Q: What does rev-vdW-DF2//r²SCAN+rVV10 give for TiBr4 adsorbed on TiN (100), bare (1.16 nm² surface unit cell) (remark: not checked against measurements)?
A: The molecular E_ads, negative for exothermic adsorption is -3.79 eV.

Q: What does r²SCAN+rVV10 give for the reaction Si-H* + Mo(PhEt)2 → Si-Mo(PhEt)(PhEt·H)* (Mo(PhEt)2 = bis(ethylbenzene)molybdenum) on α-cristobalite SiO2(101) with 4.9 Si-H per nm² (1.63 nm² cell) (remark: not checked against measurements; the path runs on past a lower product)?
A: The adsorbed-product state energy with respect to the isolated reactants is 0.80 eV.

Q: What does transition-state theory on optB88-vdW//r²SCAN+rVV10 give for the reaction O-[C6H15Si]* + Hf(NMe2)4 → O-Hf(NMe2)3* + [C6H15Si]NMe2 (Hf(NMe2)4 = tetrakis(dimethylamido)hafnium) at a full inhibitor layer of butyl(dimethylamino)dimethylsilane (bound by SiMe2(nBu)(NMe2) + H* → SiC6H15* + C2H7N; 2.5 per nm²) on a-HfO2 with a surface OH coverage of 6.7 per nm² (1.19 nm² surface unit cell, gas-phase pressure of 10 Pa) (remark: not checked against measurements; from a constrained structure, not a true saddle; one patch of a glass that a learned potential made; the final products' energy is unknown; with estimated vibrations)?
A: The base-10 logarithm of the per-site net rate in s⁻¹ at 150 °C, assuming no competing reactions is -49.2, the base-10 logarithm of the per-site net rate in s⁻¹ at 250 °C, assuming no competing reactions is -41.3 and the base-10 logarithm of the per-site net rate in s⁻¹ at 350 °C, assuming no competing reactions is -35.9.

Q: What does RPBE//r²SCAN+rVV10 give for the reaction C4H9S* → C4H9* + S* at a full inhibitor layer of butanethiol (bound by BuSH → C4H9S* + ½ H2; 6.1 per nm²) on bare W(110) (1.48 nm² cell) (remark: r2SCAN+rVV10 missed its lab check on layers' densities and losses)?
A: The kinetic barrier is 0.59 eV.

Task: estimate the transition-state theory on HSE06-D3(BJ)//r²SCAN+rVV10 result for the reaction Si-H* + GeCl4 → Si-Cl* + GeHCl3 on hydrogen-terminated silicon (110) surface with one H atom on each topmost Si (1.25 nm² surface unit cell, gas-phase pressure of 10 Pa) (remark: r2SCAN+rVV10 missed its lab check on sticking probabilities).
Answer: base-10 logarithm of the per-site net rate in s⁻¹ at 150 °C, assuming no competing reactions -16.2, base-10 logarithm of the per-site net rate in s⁻¹ at 250 °C, assuming no competing reactions -13.1, base-10 logarithm of the per-site net rate in s⁻¹ at 350 °C, assuming no competing reactions -10.9 and base-10 logarithm of the per-site net rate in s⁻¹ at 450 °C, assuming no competing reactions -9.3

Task: estimate the optB88-vdW//r²SCAN+rVV10 result for the reaction Ru(EtCp)2 → C14H17Ru* + H* (by C-H scission; Ru(EtCp)2 = bis(ethylcyclopentadienyl)ruthenium) at a full inhibitor layer of butyl(dimethylamino)dimethylsilane (bound by SiMe2(nBu)(NMe2) → SiC8H20N* + ½ H2; 1.3 per nm²), less one molecule per cell, on bare Cu(111) (1.48 nm² cell) (remark: not checked against measurements; an unconfirmed saddle; the inhibitors move aside, over an unknown barrier).
Answer: transition-state energy relative to the separated reactants 0.50 eV, activation barrier from the adsorbed state 1.74 eV and ΔETS, inhibited minus uninhibited surface, each at its best site 0.33 eV

Q: What does optB88-vdW//r²SCAN+rVV10 give for the reaction Ru(acac)3 → Ru(acac)2* + acac* (Ru(acac)3 = tris(acetylacetonato)ruthenium) at a full inhibitor layer of bis(dimethylamino)dimethylsilane (bound by SiMe2(NMe2)2 → SiC6H17N2* + ½ H2; 1.9 per nm²) on bare Ru(0001) (1.57 nm² cell) (remark: not checked against measurements; a structure isn't fully relaxed; a surface atom is drawn up, over an unknown barrier; from a constrained structure, not a true saddle)?
A: The transition-state energy relative to the separated reactants is 4.13 eV, the activation barrier from the adsorbed state is 5.55 eV and the ΔETS, inhibited minus uninhibited surface, each at its best site is 7.04 eV.

Q: What does transition-state theory on r²SCAN+rVV10 give for tricarbonyl(trimethylenemethane)ruthenium adsorbed on a full inhibitor layer of butylphosphonic acid (bound by BuPO3H2 + OH* → PC4H10O3* + H2O; 3.4 per nm²) on amorphous MoO3 with 4.1 OH per nm² (a model of molybdenum's native oxide) (1.46 nm² cell, gas at 10 Pa) (remark: not checked against measurements; one patch of a glass that a learned potential made; with estimated vibrations)?
A: The log10 θeq of the intact molecule at 250 °C, neglecting reactions is -9.3.